* CuAu-ordered Ga2PAs (P-4m2), +1% uniaxial strain along [001], other dimensions held: HSE06@PBE computed direct gap Eg,dir 1.839 eV [experiment: GaP0.5As0.5 (alloy, F-43m): smallest direct gap = 2.04 eV (polycrystal, 1e+17 carriers per cm³, 300 K, electroreflectance)]
* trigonal tin dioxide (P3_221): GW (G0W0 from PBEsol) computed energy gap 3.19 eV [experiment: SnO2 (phase not stated): band gap = 3.5 eV (before swift heavy ion irradiation)]